Simulation summary

formula	space group	case	functional	remark	result
wurtzite ZnO	P63mc	Re on Zn's site, charge +3, spin 1, about C3v symmetry, nucleus: O with 4 Zn at 1.93 to 1.99 Å, 3.99 Å from the atom with the most spin, mean of 6 alike	HSE	-	¹⁷O isotropic hyperfine coupling constant -1.26 MHz; anisotropic part b of the ¹⁷O hyperfine interaction (A∥ = a_iso + 2b) -0.31 MHz; nuclear quadrupole coupling constant of ¹⁷O -0.37 MHz; asymmetry parameter η 0.65; net spin within the atom's Voronoi cell 0.003 electrons; p-orbital spin population in the atom's PAW sphere 0.002 electrons
alpha-Al2O3	R-3c	N on O's site next to interstitial Cu, charge -1, spin 1/2, about C1 symmetry, nucleus: O with 4 Al at 1.85 to 2.08 Å, 2.08 Å from the atom with the most spin	HSE	this charge is never the stable one	¹⁷O isotropic hyperfine coupling constant -176 MHz; anisotropic part b of the ¹⁷O hyperfine interaction (A∥ = a_iso + 2b) -14.4 MHz; net spin within the atom's Voronoi cell 0.105 electrons; net s-electron spin within the atom's projector augmented-wave sphere 0.018 electrons; p-orbital spin population in the atom's PAW sphere 0.065 electrons
hafnium zirconium oxide (HfZrO4)	Pc	Mg_Hf-V_O, polar orthorhombic phase, Hf and Zr in alternate (001) planes, charge +1, spin 1/2, on the O site with 2 Hf and 1 Zr at a mean 2.11 Å, about C1 symmetry, nucleus: O with 1 Mg at 2.06 Å, 2 Zr at 2.10 to 2.23 Å and 1 Hf at 2.21 Å, 2.84 Å from the atom with the most spin	DD-PBE0 on HSE06 geometries	this charge is never the stable one	¹⁷O isotropic hyperfine coupling constant -3.97 MHz; anisotropic part b of the ¹⁷O hyperfine interaction (A∥ = a_iso + 2b) -4.05 MHz; nuclear quadrupole coupling constant of ¹⁷O 1.11 MHz; net spin within the atom's Voronoi cell 0.022 electrons
magnesium oxide (MgO)	-	N_O-N_O, charge +1, spin 1/2, about D2h symmetry, nucleus: O with 6 Mg at 1.95 to 2.14 Å, 3.16 Å from the atom with the most spin, mean of 4 alike	PBEsol on HSE06 geometries	this charge is never the stable one	¹⁷O isotropic hyperfine coupling constant 0.70 MHz; anisotropic part b of the ¹⁷O hyperfine interaction (A∥ = a_iso + 2b) -0.13 MHz; nuclear quadrupole coupling constant of ¹⁷O 0.57 MHz; net spin within the atom's Voronoi cell -0.001 electrons
m-O2Zr	-	C_O-Mg_Zr, charge -1, spin 1/2, on the O site with 3 Zr at a mean 2.09 Å, about C1 symmetry, nucleus: O with 4 Zr at 2.05 to 2.28 Å, 2.59 Å from the atom with the most spin	DD-PBE0 on HSE06 geometries	this charge is never the stable one	¹⁷O isotropic hyperfine coupling constant -12.5 MHz; anisotropic part b of the ¹⁷O hyperfine interaction (A∥ = a_iso + 2b) -3.08 MHz; nuclear quadrupole coupling constant of ¹⁷O -1.08 MHz; net spin within the atom's Voronoi cell 0.021 electrons
cubic Y2O3	Ia-3	Ca on Y's site next to Ge on Y's site, charge +2, spin 1, on the Y site with 6 O at a mean 2.28 Å and the Y site with 6 O at a mean 2.28 Å, about C1 symmetry, nucleus: O with 1 Ge at 1.78 Å, 2 Y at 2.46 to 2.64 Å and 1 Ca at 2.68 Å, 3.08 Å from the atom with the most spin	DD-PBE0 on HSE06 geometries	-	¹⁷O isotropic hyperfine coupling constant -3.48 MHz; anisotropic part b of the ¹⁷O hyperfine interaction (A∥ = a_iso + 2b) -3.93 MHz; nuclear quadrupole coupling constant of ¹⁷O -6.23 MHz; net spin within the atom's Voronoi cell 0.058 electrons
anatase O2Ti	I4_1/amd	vanadium-on-Ti substitution, charge +2, spin 1/2, about C1 symmetry, nucleus: O with 3 Ti at 1.91 to 2.00 Å, 2.72 Å from the atom with the most spin, mean of 2 alike	PBEsol on HSE06 geometries	a lower, rearranged state exists	¹⁷O isotropic hyperfine coupling constant -6.58 MHz; anisotropic part b of the ¹⁷O hyperfine interaction (A∥ = a_iso + 2b) -9.43 MHz; net spin within the atom's Voronoi cell 0.060 electrons
alpha-quartz SiO2	P3221	P on Si's site next to Sn on Si's site, charge 0, spin 1/2, about C1 symmetry, nucleus: O with 1 P at 1.49 Å and 1 Sn at 2.17 Å, 2.17 Å from the atom with the most spin	r²SCAN on HSE06 geometries	in a test radical the isotropic part was over 25% off the all-electron value	¹⁷O isotropic hyperfine coupling constant -150 MHz; anisotropic part b of the ¹⁷O hyperfine interaction (A∥ = a_iso + 2b) -19.6 MHz
beta-Ga2O3	-	C_O, charge -1, spin 1/2, on the O site with 3 Ga at a mean 1.87 Å, about Cs symmetry, nucleus: O with 3 Ga at 1.87 to 1.94 Å, 3.06 Å from the atom with the most spin, mean of 2 alike	PBEsol on HSE06 geometries	-	¹⁷O isotropic hyperfine coupling constant -7.31 MHz; anisotropic part b of the ¹⁷O hyperfine interaction (A∥ = a_iso + 2b) -2.48 MHz; nuclear quadrupole coupling constant of ¹⁷O 4.90 MHz; net spin within the atom's Voronoi cell 0.014 electrons
HfO4Si	I4_1/amd	Al_Si-Y_Hf, charge -1, spin 1/2, about Cs symmetry, nucleus: O with 1 Al at 1.79 Å, 1 Hf at 2.26 Å and 1 Y at 2.28 Å, with the most spin	r²SCAN on HSE06 geometries	in a test radical the isotropic part was over 25% off the all-electron value	¹⁷O isotropic hyperfine coupling constant -84.5 MHz; anisotropic part b of the ¹⁷O hyperfine interaction (A∥ = a_iso + 2b) -111 MHz
tetragonal O3SrTi	-	Os_Ti, charge +1, spin 3/2, about C1 symmetry, nucleus: O with 2 Ti at 1.87 to 2.04 Å and 2 Sr at 2.69 to 2.70 Å, 4.3 Å from the atom with the most spin	DD-PBE0 on HSE06 geometries	some of the distortion may be the host's own	¹⁷O isotropic hyperfine coupling constant -0.33 MHz; anisotropic part b of the ¹⁷O hyperfine interaction (A∥ = a_iso + 2b) -0.50 MHz; nuclear quadrupole coupling constant of ¹⁷O -0.86 MHz; net spin within the atom's Voronoi cell 0.007 electrons
bixbyite In2O3	-	Hf_In-V_In, charge -1, spin 1/2, on the In site with 6 O at a mean 2.18 Å and the In site with 6 O at a mean 2.19 Å, about C1 symmetry, nucleus: O with 4 In at 2.14 to 2.27 Å, 2.67 Å from the atom with the most spin	HSE	this charge is never the stable one	¹⁷O isotropic hyperfine coupling constant -3.81 MHz; anisotropic part b of the ¹⁷O hyperfine interaction (A∥ = a_iso + 2b) -7.41 MHz; nuclear quadrupole coupling constant of ¹⁷O 1.66 MHz; asymmetry parameter η 0.82; net spin within the atom's Voronoi cell 0.038 electrons; net s-electron spin within the atom's projector augmented-wave sphere 0.001 electrons
baddeleyite-type HfO2	-	Ca_Hf-S_O, charge -1, spin 1/2, on the O site with 3 Hf at a mean 2.08 Å, about C1 symmetry, nucleus: O with 3 Hf at 2.05 to 2.25 Å and 1 S at 2.35 Å, 2.35 Å from the atom with the most spin	r²SCAN on HSE06 geometries	this charge is never the stable one; in a test radical the isotropic part was over 25% off the all-electron value	¹⁷O isotropic hyperfine coupling constant -66.5 MHz; anisotropic part b of the ¹⁷O hyperfine interaction (A∥ = a_iso + 2b) -44.1 MHz
cubic diamond (C)	-	Be_C-O_C, charge +1, spin 1/2, about Cs symmetry, nucleus: O with 3 C at 1.59 to 1.61 Å and 1 Be at 1.64 Å, part of the defect, 2.73 Å from the atom with the most spin	r²SCAN on HSE06 geometries	in a test radical the isotropic part was over 25% off the all-electron value	¹⁷O isotropic hyperfine coupling constant 1.45 MHz; anisotropic part b of the ¹⁷O hyperfine interaction (A∥ = a_iso + 2b) -1.35 MHz
rutile GeO2	-	N_O-V_O, charge 0, spin 1/2, about C2v symmetry, nucleus: O with 3 Ge at 1.87 to 1.93 Å, 1.87 Å from the atom with the most spin, mean of 4 alike	r²SCAN on HSE06 geometries	this charge is never the stable one; in a test radical the isotropic part was over 25% off the all-electron value	¹⁷O isotropic hyperfine coupling constant -44.1 MHz; anisotropic part b of the ¹⁷O hyperfine interaction (A∥ = a_iso + 2b) -5.88 MHz
zircon (O4SiZr)	-	La_Zr-H_i, charge -1, spin 1/2, about C1 symmetry, nucleus: O with 1 Si at 1.61 Å and 2 Zr at 2.20 to 2.22 Å, 2.22 Å from the atom with the most spin	HSE	this charge is never the stable one	¹⁷O isotropic hyperfine coupling constant 5.99 MHz; anisotropic part b of the ¹⁷O hyperfine interaction (A∥ = a_iso + 2b) -1.71 MHz; nuclear quadrupole coupling constant of ¹⁷O -2.72 MHz; asymmetry parameter η 0.84; net spin within the atom's Voronoi cell 0.036 electrons; net s-electron spin within the atom's projector augmented-wave sphere -0.001 electrons
rutile O2Sn	-	Cr_Sn, charge -1, spin 3/2, about D2h symmetry, nucleus: O with 3 Sn at 2.06 to 2.07 Å, 4.27 Å from the atom with the most spin, mean of 8 alike	DD-PBE0 on HSE06 geometries	-	¹⁷O isotropic hyperfine coupling constant -0.28 MHz; anisotropic part b of the ¹⁷O hyperfine interaction (A∥ = a_iso + 2b) -0.16 MHz; nuclear quadrupole coupling constant of ¹⁷O 6.59 MHz; net spin within the atom's Voronoi cell 0.001 electrons
hexagonal La2O3	P-3m1	Fe_La, charge +3, spin 2, about C1 symmetry, nucleus: O with 1 Fe at 1.70 Å and 3 La at 2.65 to 2.94 Å, 1.7 Å from the atom with the most spin	r²SCAN on HSE06 geometries	this charge is never the stable one; a lower, rearranged state exists; in a test radical the isotropic part was over 25% off the all-electron value	¹⁷O isotropic hyperfine coupling constant -11.3 MHz; anisotropic part b of the ¹⁷O hyperfine interaction (A∥ = a_iso + 2b) 7.83 MHz